| Formula | Case | Theory | Result |
|---|---|---|---|
| H substituting for one Ni atom 4.0 Å beneath the (111) surface of ferromagnetic Ni | H off-centre in the vacancy, vacancy formation energy included | rev-vdW-DF2 | H height above the topmost atoms of the clean surface -4.86 Å; off-site displacement of H 1.49 Å; distance from the hydrogen atom to its nearest nickel neighbor 1.76 Å; Bader charge on H -0.14 e; Δm_tot of the slab -1.0 μB; maximum atomic displacement d_max in the host 0.05 Å |
| the transition state for diffusion of H into the Si/Ti-terminated C54-TiSi2(131) surface | axes a < b < c, 1.4 H atoms/nm², between its most stable site on the surface and that up to 2.15 Å deep | rev-vdW-DF2 | H height above the topmost atoms of the clean surface -1.30 Å; distance from the hydrogen atom to its nearest silicon neighbor 1.70 Å; distance from the hydrogen atom to its nearest titanium neighbor 1.90 Å; Bader charge on H -0.54 e |